DFT results

compound & space group & theory & remark & result \\
\hline
Fe$_{14}$B$_3$F$_{51}$ & R3, rhombohedral & r2SCAN+U & - & shear modulus 37 GPa; Young's modulus 77 GPa \\
Zr2Mn3Si & P63/mmc & r2SCAN meta-GGA & the magnetic order is undecided & net magnetic moment 0.0 μB/atom \\